Relaxed structures from a DFT study of the reaction Rh(hfac)(CO)2* + O* → Rh(CF3C(O)CC(CF3)O)(CO)2* + OH* on Rh(111) precovered with 7.6 O per nm²

They can include metastable forms and reference structures, such as a clean host or a free molecule. Learned potentials proposed many of the starting structures, and made any amorphous part.

A slab (O12Rh100), relaxed in rev-vdW-DF2 with the first 50 atoms held:
112
Lattice="13.4753 0 0 -6.7377 11.67 0 0 0 25" pbc="T T F"
Rh 0 1.556 6
Rh 2.695 1.556 6
Rh 5.39 1.556 6
Rh 8.085 1.556 6
Rh 10.78 1.556 6
Rh -1.347 3.89 6
Rh 1.348 3.89 6
Rh 4.043 3.89 6
Rh 6.738 3.89 6
Rh 9.433 3.89 6
Rh -2.695 6.224 6
Rh 0 6.224 6
Rh 2.695 6.224 6
Rh 5.39 6.224 6
Rh 8.085 6.224 6
Rh -4.043 8.558 6
Rh -1.347 8.558 6
Rh 1.348 8.558 6
Rh 4.043 8.558 6
Rh 6.738 8.558 6
Rh -5.39 10.892 6
Rh -2.695 10.892 6
Rh 0 10.892 6
Rh 2.695 10.892 6
Rh 5.39 10.892 6
Rh 1.348 0.778 8.2
Rh 4.043 0.778 8.2
Rh 6.738 0.778 8.2
Rh 9.433 0.778 8.2
Rh 12.128 0.778 8.2
Rh 0 3.112 8.2
Rh 2.695 3.112 8.2
Rh 5.39 3.112 8.2
Rh 8.085 3.112 8.2
Rh 10.78 3.112 8.2
Rh -1.347 5.446 8.2
Rh 1.348 5.446 8.2
Rh 4.043 5.446 8.2
Rh 6.738 5.446 8.2
Rh 9.433 5.446 8.2
Rh -2.695 7.78 8.2
Rh 0 7.78 8.2
Rh 2.695 7.78 8.2
Rh 5.39 7.78 8.2
Rh 8.085 7.78 8.2
Rh -4.043 10.114 8.2
Rh -1.347 10.114 8.2
Rh 1.348 10.114 8.2
Rh 4.043 10.114 8.2
Rh 6.738 10.114 8.2
Rh 6.733 2.328 10.332
Rh 5.387 4.67 10.346
Rh 6.737 7.005 10.328
Rh -2.691 9.333 10.342
Rh 2.697 9.334 10.348
Rh -4.037 11.666 10.349
Rh 1.339 11.658 10.348
Rh 0.011 0 10.396
Rh 10.789 0.009 10.371
Rh -1.341 2.341 10.382
Rh 1.341 2.342 10.387
Rh 4.024 2.331 10.361
Rh 9.445 2.332 10.354
Rh -2.691 4.682 10.39
Rh -0.008 4.665 10.368
Rh 2.679 4.677 10.395
Rh 8.099 4.669 10.364
Rh -4.041 7.007 10.394
Rh -1.339 7.005 10.389
Rh 1.332 6.998 10.37
Rh 4.04 6.995 10.38
Rh 0.001 9.315 10.383
Rh 5.388 9.335 10.362
Rh 8.071 9.328 10.411
Rh -1.36 11.658 10.361
Rh 8.021 1.527 12.511
Rh 5.386 1.598 12.515
Rh 6.742 3.842 12.502
Rh 4.094 3.872 12.527
Rh 2.627 10.94 12.505
Rh 10.69 1.523 12.641
Rh 2.786 1.599 12.588
Rh 9.335 3.877 12.564
Rh 5.395 6.143 12.583
Rh -2.753 6.231 12.631
Rh 8.082 6.172 12.557
Rh 1.379 8.594 12.591
Rh 4.036 8.573 12.629
Rh 5.37 10.831 12.606
Rh -5.345 10.876 12.623
Rh 0.056 10.925 12.555
Rh 1.403 3.895 12.664
Rh 2.771 6.244 12.666
Rh 0.02 6.264 12.681
Rh 6.729 8.521 12.682
Rh -4.049 8.562 12.652
Rh -1.255 8.568 12.706
Rh -2.626 10.933 12.711
Rh -0.016 1.518 12.762
Rh -1.404 3.884 12.821
O 1.51 0.803 13.825
O 6.754 6.826 13.84
O 12 0.67 13.866
O 0.075 3.112 13.892
O 10.525 3.089 13.878
O -1.391 5.54 13.875
O 1.433 5.454 13.862
O -2.707 7.777 13.854
O 2.671 7.859 13.883
O 5.375 9.332 13.9
O -4.053 10.11 13.874
O -1.171 10.212 13.88
